Computed values

r2SCAN run on YPtGeSi (space group Cmcm) finished: plasma frequency = 4.61 eV, rms Fermi velocity = 7.73 ×10⁵ m/s, resistivity times mean free path = 18.7 ×10⁻¹⁶ Ω m², lowest plasma frequency = 3.56 eV, highest plasma frequency = 5.43 eV, resistivity times mean free path along best axis = 14.4 ×10⁻¹⁶ Ω m²
r2SCAN run on GaZr4Ge7 (space group I-4m2) finished: plasma frequency = 2.87 eV, rms Fermi velocity = 5.49 ×10⁵ m/s, resistivity times mean free path = 35.1 ×10⁻¹⁶ Ω m², lowest plasma frequency = 1.92 eV, highest plasma frequency = 3.24 eV, resistivity times mean free path along best axis = 27.9 ×10⁻¹⁶ Ω m²
r2SCAN run on GaCu2La (space group P63/mmc) finished: plasma frequency = 4.31 eV, rms Fermi velocity = 4.19 ×10⁵ m/s, resistivity times mean free path = 14.0 ×10⁻¹⁶ Ω m², lowest plasma frequency = 3.12 eV, highest plasma frequency = 4.79 eV, resistivity times mean free path along best axis = 12.8 ×10⁻¹⁶ Ω m²
r2SCAN run on BaSr2Al (space group P4mm) finished: plasma frequency = 2.09 eV, rms Fermi velocity = 4.11 ×10⁵ m/s, resistivity times mean free path = 52.9 ×10⁻¹⁶ Ω m², lowest plasma frequency = 0.34 eV, highest plasma frequency = 2.55 eV, resistivity times mean free path along best axis = 35.8 ×10⁻¹⁶ Ω m²
r2SCAN run on RhTiAs (space group Pnma) finished: plasma frequency = 1.01 eV, rms Fermi velocity = 2.24 ×10⁵ m/s, resistivity times mean free path = 115 ×10⁻¹⁶ Ω m², lowest plasma frequency = 0.96 eV, highest plasma frequency = 1.07 eV, resistivity times mean free path along best axis = 107 ×10⁻¹⁶ Ω m²
r2SCAN run on MnInZrS3 (space group Cmcm) finished: plasma frequency = 2.13 eV, rms Fermi velocity = 3.77 ×10⁵ m/s, resistivity times mean free path = 44.0 ×10⁻¹⁶ Ω m², lowest plasma frequency = 0.63 eV, highest plasma frequency = 2.88 eV, resistivity times mean free path along best axis = 25.6 ×10⁻¹⁶ Ω m²
r2SCAN run on LaTcSi (space group P4/nmm) finished: plasma frequency = 2.54 eV, rms Fermi velocity = 3.16 ×10⁵ m/s, resistivity times mean free path = 25.9 ×10⁻¹⁶ Ω m², lowest plasma frequency = 2.39 eV, highest plasma frequency = 2.61 eV, resistivity times mean free path along best axis = 25.4 ×10⁻¹⁶ Ω m²
r2SCAN run on Hf2Pd3Pt3 (space group Pmmm) finished: plasma frequency = 2.41 eV, rms Fermi velocity = 6.29 ×10⁵ m/s, resistivity times mean free path = 61.0 ×10⁻¹⁶ Ω m², lowest plasma frequency = 2.31 eV, highest plasma frequency = 2.51 eV, resistivity times mean free path along best axis = 58.3 ×10⁻¹⁶ Ω m²
r2SCAN run on Ta2Ru3 (space group I4/mmm) finished: plasma frequency = 2.88 eV, rms Fermi velocity = 3.03 ×10⁵ m/s, resistivity times mean free path = 20.8 ×10⁻¹⁶ Ω m², lowest plasma frequency = 2.07 eV, highest plasma frequency = 3.20 eV, resistivity times mean free path along best axis = 16.9 ×10⁻¹⁶ Ω m²
r2SCAN run on Pd2RhSc8 (space group C2/m) finished: plasma frequency = 1.69 eV, rms Fermi velocity = 1.59 ×10⁵ m/s, resistivity times mean free path = 30.1 ×10⁻¹⁶ Ω m², lowest plasma frequency = 1.36 eV, highest plasma frequency = 1.99 eV, resistivity times mean free path along best axis = 22.7 ×10⁻¹⁶ Ω m²
r2SCAN run on Nb2IrGa3 (space group P63/mmc) finished: plasma frequency = 2.81 eV, rms Fermi velocity = 3.54 ×10⁵ m/s, resistivity times mean free path = 23.5 ×10⁻¹⁶ Ω m², lowest plasma frequency = 2.60 eV, highest plasma frequency = 3.20 eV, resistivity times mean free path along best axis = 17.5 ×10⁻¹⁶ Ω m²
r2SCAN run on ZnAu4Pd (space group C2/m) finished: plasma frequency = 7.16 eV, rms Fermi velocity = 10.3 ×10⁵ m/s, resistivity times mean free path = 10.2 ×10⁻¹⁶ Ω m², lowest plasma frequency = 6.72 eV, highest plasma frequency = 7.41 eV, resistivity times mean free path along best axis = 9.47 ×10⁻¹⁶ Ω m²
r2SCAN run on Sc6Pt5Zn (space group Immm) finished: plasma frequency = 4.50 eV, rms Fermi velocity = 4.93 ×10⁵ m/s, resistivity times mean free path = 12.8 ×10⁻¹⁶ Ω m², lowest plasma frequency = 3.66 eV, highest plasma frequency = 4.87 eV, resistivity times mean free path along best axis = 10.9 ×10⁻¹⁶ Ω m²
r2SCAN run on Co2ZnIn (space group Pmmm) finished: plasma frequency = 6.37 eV, rms Fermi velocity = 7.83 ×10⁵ m/s, resistivity times mean free path = 11.3 ×10⁻¹⁶ Ω m², lowest plasma frequency = 6.14 eV, highest plasma frequency = 6.73 eV, resistivity times mean free path along best axis = 10.3 ×10⁻¹⁶ Ω m²
r2SCAN run on Ti3CrRh2 (space group Cmmm) finished: plasma frequency = 3.34 eV, rms Fermi velocity = 4.19 ×10⁵ m/s, resistivity times mean free path = 20.1 ×10⁻¹⁶ Ω m², lowest plasma frequency = 2.90 eV, highest plasma frequency = 3.69 eV, resistivity times mean free path along best axis = 15.2 ×10⁻¹⁶ Ω m²
r2SCAN run on Sn4InMg3 (space group P4/mmm) finished: plasma frequency = 8.02 eV, rms Fermi velocity = 12.0 ×10⁵ m/s, resistivity times mean free path = 9.78 ×10⁻¹⁶ Ω m², lowest plasma frequency = 6.66 eV, highest plasma frequency = 8.62 eV, resistivity times mean free path along best axis = 8.78 ×10⁻¹⁶ Ω m²
r2SCAN run on ZnCuPt2Sc4 (space group R-3m) finished: plasma frequency = 4.61 eV, rms Fermi velocity = 5.02 ×10⁵ m/s, resistivity times mean free path = 12.2 ×10⁻¹⁶ Ω m², lowest plasma frequency = 4.57 eV, highest plasma frequency = 4.63 eV, resistivity times mean free path along best axis = 12.1 ×10⁻¹⁶ Ω m²
r2SCAN run on NiCo (space group I41/amd) finished: plasma frequency = 7.05 eV, rms Fermi velocity = 5.22 ×10⁵ m/s, resistivity times mean free path = 6.58 ×10⁻¹⁶ Ω m², lowest plasma frequency = 6.93 eV, highest plasma frequency = 7.27 eV, resistivity times mean free path along best axis = 6.08 ×10⁻¹⁶ Ω m²
r2SCAN run on IrMoHf2 (space group P4/mmm) finished: plasma frequency = 4.61 eV, rms Fermi velocity = 4.40 ×10⁵ m/s, resistivity times mean free path = 11.2 ×10⁻¹⁶ Ω m², lowest plasma frequency = 4.04 eV, highest plasma frequency = 4.87 eV, resistivity times mean free path along best axis = 9.67 ×10⁻¹⁶ Ω m²
r2SCAN+rVV10 run on Sn2Sb2Te5 (space group P-3m1) finished: plasma frequency = 1.15 eV, rms Fermi velocity = 4.67 ×10⁵ m/s, resistivity times mean free path = 199 ×10⁻¹⁶ Ω m², lowest plasma frequency = 0.71 eV, highest plasma frequency = 1.32 eV, resistivity times mean free path along best axis = 152 ×10⁻¹⁶ Ω m²
r2SCAN run on Au3Pd8Fe (space group P-1) finished: plasma frequency = 5.04 eV, rms Fermi velocity = 5.26 ×10⁵ m/s, resistivity times mean free path = 12.7 ×10⁻¹⁶ Ω m², lowest plasma frequency = 4.88 eV, highest plasma frequency = 5.24 eV, resistivity times mean free path along best axis = 12.2 ×10⁻¹⁶ Ω m²
r2SCAN run on SrAu10In2 (space group Fmmm) finished: plasma frequency = 5.02 eV, rms Fermi velocity = 8.33 ×10⁵ m/s, resistivity times mean free path = 17.3 ×10⁻¹⁶ Ω m², lowest plasma frequency = 4.32 eV, highest plasma frequency = 5.58 eV, resistivity times mean free path along best axis = 13.9 ×10⁻¹⁶ Ω m²
r2SCAN run on PaSc3Ru3 (space group R3m) finished: plasma frequency = 1.45 eV, rms Fermi velocity = 1.84 ×10⁵ m/s, resistivity times mean free path = 47.7 ×10⁻¹⁶ Ω m², lowest plasma frequency = 1.35 eV, highest plasma frequency = 1.49 eV, resistivity times mean free path along best axis = 45.9 ×10⁻¹⁶ Ω m²
r2SCAN run on ZnAu5Ag6 (space group C2/m) finished: plasma frequency = 7.78 eV, rms Fermi velocity = 12.1 ×10⁵ m/s, resistivity times mean free path = 10.1 ×10⁻¹⁶ Ω m², lowest plasma frequency = 7.16 eV, highest plasma frequency = 8.38 eV, resistivity times mean free path along best axis = 8.99 ×10⁻¹⁶ Ω m²